We ran HSEsol+SOC on BaIn4Bi2 in #12 and found that its theoretical band gap is 0.00 eV.
We ran B3PW91 on ordered ZnSn0.5Si0.5P2 in #82 and found that its theoretical band gap is 2.43 eV.